First-principles data

| formula | system | theory | remark | energy of molecular adsorption, with negative values meaning bound [eV] |
|---|---|---|---|---|
| clean (110) facet of W | MoOCl4 adsorbed on a full inhibitor layer of ethanol (bound by EtOH → C2H5O* + ½ H2; 6.7 per nm²), 1.48 nm² supercell | r2SCAN+rVV10 | not checked against measurements; the adsorbed precursor is ionized, so this holds only at about one per cell | -2.40 |
| clean TiN(100) | MoCl5 adsorbed on a full inhibitor layer of pyrrole (bound by pyrrole → C4H4N* + ½ H2; 3.9 per nm²), 1.78 nm² supercell | r2SCAN+rVV10 | not checked against measurements | -2.27 |
| clean (110) facet of Mo | H2 adsorbed, 1.12 nm² supercell | optB88-vdW//r2SCAN+rVV10 | not checked against measurements | -0.35 |
| amorphous SiO2 with 4.1 OH per nm² | Mo(C6H6)2 adsorbed on a full inhibitor layer of acetic acid (bound by AcOH + OH* → C2H3O2* + H2O; 3.4 per nm²), less one molecule per cell,, 1.45 nm² cell | rev-vdW-DF2//r2SCAN+rVV10 | not checked against measurements; a structure isn't fully relaxed; one patch of a glass that a learned potential made; the slab has a lower form | -0.50 |